First-principles data

DFT-HSE06 run on Pd9TiY2 (#123), v_{Pd}× defect (site 2 of 4), supercell of 24 atoms finished: DOS near EF (about ±0.4 eV) = 0.243 states/eV per atom
DFT-r2SCAN run on CoTiSi (#157), Rh_{Ti} defect, substituted fraction x = 1/9 finished: unit cell dimension a = 5.979 Å, unit-cell edge length c = 3.678 Å, average distance from the dopant site to its 15 nearest neighbors = 2.776 Å, atomic volume change ΔΩ/Ω0 = -0.866 %
HSE06+D3(BJ) run on W2Nb2S5Te3 (#156) finished: DOS near EF (about ±0.4 eV) = 0.389 states/eV per atom
DFT-r2SCAN run on BaGa2Al4, (110) film, about 9 Å thick (on the ordered crystal's own axes), with In for the outermost Ga (remark: doubtful) finished: DOS near EF (about ±0.2 eV) = 0.329 states/eV per atom
vdW-DF2 run on SnSiAs2S2 (P1) finished: average volume per atom = 28.7 Å^3/atom
PET-MAD-S 1.6 (machine-learned potential) run on GaZn4Pt5 (#123) finished: polycrystalline shear modulus in the Voigt-Reuss-Hill approximation = 57.61 GPa, polycrystalline Young's modulus (Hill) = 155.9 GPa, elastic tensor component C11 = 277.2 GPa, elastic tensor component C12 = 113.0 GPa, elastic tensor component C13 = 156.8 GPa, elastic tensor component C33 = 195.1 GPa
r2SCAN+rVV10 run on Co3NiSe7S (Cm) finished: ΔHf = -0.35 eV/atom
r2SCAN+D3(BJ) run on NbAsSe5 (#11), 2D sheet, layer count 1 finished: DOS near EF (about ±0.2 eV) = 0.362 states/eV per atom
DFT-HSE06 run on WTiP2(11-20) slab (#164), 11.2 Å thin film finished: work function φ = 4.42 eV
AM05 run on Ir3V (#194) finished: DOS near EF (about ±0.4 eV) = 0.485 states/eV per atom
r2SCAN+rVV10 run on Cu3NiCo(110) slab (#107), 5.3 Å thin film finished: DOS near EF (about ±0.2 eV) = 0.730 states/eV per atom, spin polarisation of the electronic states near the Fermi level = -57.21 %, largest atomic spin magnetic moment = 2.075 μB
DFT-PBEsol run on Zn4CdSeTe4 (#8) finished: unit cell dimension a = 7.427 Å, unit-cell parameter b = 4.288 Å, unit-cell edge length c = 17.76 Å
DFT-r2SCAN run on ReNaO4(001) slab (#88), 11.5 Å thin film finished: surface energy γ = 0.24 J/m^2
DFT-PBEsol run on Ni7Ta (#187) finished: DOS near EF (about ±0.4 eV) = 1.438 states/eV per atom
DFT-HSE06 run on ordered Ga0.875Al0.125As (#42), Zn_{Ga} defect (site 2 of 3), substituted fraction x = 1/14 (remark: doubtful: it includes the strain energy of another functional's geometry) finished: substitutional energy = 1.07 eV
r2SCAN+rVV10 run on InIr2Ti (#123) finished: DOS near EF (about ±0.2 eV) = 0.365 states/eV per atom, average band velocity magnitude at EF = 6.378 10⁵ m/s